near-interface C interstitial in nitrided SiO2/4H-SiC on the polar faces, 0.4 Å into the 4H-SiC from interface 1, the Si face, (0001), of 4H-SiC against nitrided SiO2, bonded to 4 Si at charge +2, bonded to 4 Si at charge -2 | HISS (remark: one site in one model; the defect moves or rebonds away from this site; a charge may be bound only by the small cell; its depth differs with its charge; the same calculation in HSE06 missed its lab check) | effective electron correlation energy, U_eff, of the defect in charge state +1: 0.73 eV